| Formula | Symmetry | Theory | Energy separation between the spin-up and spin-down valence band maxima [eV] | Energy of the other spin channel's band edge above the conduction band minimum [eV] |
|---|---|---|---|---|
| TiCrYO$_{6}$ | Cc | r2SCAN+U | 0.71 | 1.05 |
| EuB$_{2}$S$_{4}$ | P2$_{1}$/c | r2SCAN | 1.98 | 0.14 |
| MgMn$_{2}$O$_{9}$P$_{2}$ | Pnma | r2SCAN+U | 1.14 | 2.26 |
| CaNiFeO$_{9}$P$_{2}$ | Pnma | r2SCAN+U | 0.02 | 1.75 |
| BaFeSi4O10 | P4/nmm | r2SCAN+U | 0.22 | 0.25 |
| Ti$_{2}$BaF$_{11}$ | Ima2 | r2SCAN | 0.01 | 3.40 |
| PuCaRbBr$_{6}$ | P-31c | r2SCAN+U | 1.17 | 1.71 |
| Ta$_{2}$FeF$_{12}$ | P-1 | r2SCAN+U+rVV10 | 2.08 | 0.11 |
| PuOF2 | C2/c | r2SCAN+U | 1.10 | 1.05 |
| MoLi$_{2}$OF$_{5}$ | Cm | r2SCAN+U | 2.27 | 0.62 |
| Eu$_{2}$TeI$_{2}$ | R-3m | r2SCAN+rVV10 | 2.27 | 0.46 |
| CeKSeS | R3m | r2SCAN+rVV10 | 1.78 | 0.29 |
| Eu$_{3}$B$_{2}$S$_{6}$ | C2/c | r2SCAN | 2.02 | 0.57 |
| NpMgTlCl$_{6}$ | P-31c | r2SCAN+U | 1.34 | 0.83 |
| KNaAgF6 | C2 | r2SCAN | 0.97 | 0.33 |
| CuSr$_{2}$BaF$_{8}$ | P-1 | r2SCAN+U | 0.22 | 2.61 |